Simulation summary

GaAlBN3 (P3m1), at 12 GPa by r²SCAN -> lattice parameter a 2.916 Å, unit-cell edge length c 7.200 Å, density 4.682 g cm⁻³, mean distance to the closest neighbouring atom 1.709 Å, shortest bond length from B to its first coordination sphere 1.499 Å, longest center-to-vertex distance in the B coordination polyhedron 1.499 Å
orthorhombic Ir₅NiGe₃Si₃ (#44) by LDA -> electronic DOS in a window of about ±0.4 eV centered on the Fermi energy 0.383 states/eV per atom
orthorhombic In₇NP₃As₃ (#44), biaxially strained by +1.5% in the (001) plane, cell otherwise fixed by GGA-PBEsol -> mean distance to the closest neighbouring atom 2.531 Å, shortest bond length from As to its first coordination sphere 2.622 Å, longest center-to-vertex distance in the As coordination polyhedron 2.632 Å
GaAl4As5 (Cm) by PBE0@PBE -> calculated smallest valence-to-conduction band gap at the same k-point 3.021 eV
trigonal Mg₃SSeTe (#156), -1% axial strain in the [112̄0] direction by HSE06@PBE -> calculated band-gap energy 2.10 eV
hexagonal AlBNP (#187) by PET-OMat-S+D3(BJ) (machine-learned potential) -> lowest zone-centre optic mode frequency (negative when imaginary) 47.28 cm-1
rhombohedral GaBP₂ (#160) by r²SCAN -> lattice parameter a 3.527 Å, unit-cell edge length c 17.61 Å, density 3.741 g cm⁻³, mean distance to the closest neighbouring atom 2.075 Å, shortest bond length from Ga to its first coordination sphere 2.251 Å, longest center-to-vertex distance in the Ga coordination polyhedron 2.337 Å
tetragonal MnFePtNi (#99) by revTPSS -> electronic DOS in a window of about ±0.2 eV centered on the Fermi energy 0.637 states/eV per atom, average vF 4.123 10⁵ m/s, spin polarisation of the electronic states near the Fermi level -43.95 %, largest atomic spin magnetic moment 3.541 μB
tetragonal WHfO₄ (#113) by GGA-PBE -> electronic DOS in a window of about ±0.4 eV centered on the Fermi energy 0.373 states/eV per atom
tetragonal Ti₂Ru₄RhAl₃ (#99) by PET-OMAD-S (machine-learned potential) -> cell volume per atom 13.5 Å³ per atom
tetragonal SrO₂ (#139) by r²SCAN -> CBM effective mass 0.59 m_e
tetragonal ordered Ge₀.₂Si₀.₈C (#119), fixed SnSi₄C₅ cell by PBE0 -> calculated band-gap energy 2.93 eV
CsCuCl2 (Cmcm) by GGA-PBEsol -> cell volume per atom 25.7 Å³ per atom
Mg2SnSiN4 (I-4), +1.5% biaxial strain in the (100) plane by GGA-PBE -> unit-cell edge length c 9.023 Å, density 4.125 g cm⁻³, mean distance to the closest neighbouring atom 1.904 Å, shortest bond length from Si to its first coordination sphere 1.781 Å, longest center-to-vertex distance in the Si coordination polyhedron 1.782 Å, ε⊥ (normal to the (100) plane) -1.546 %
HfTi2VO8 (Pmmm), +5.4% shear strain between [010] and [001] by GGA-PBE -> mean distance to the closest neighbouring atom 1.973 Å, shortest bond length from Ti to its first coordination sphere 1.946 Å, longest center-to-vertex distance in the Ti coordination polyhedron 2.055 Å
cubic La₃V₄Ir₄ (#217) by GGA-PBE -> magnetization M 0.00 μ_B/atom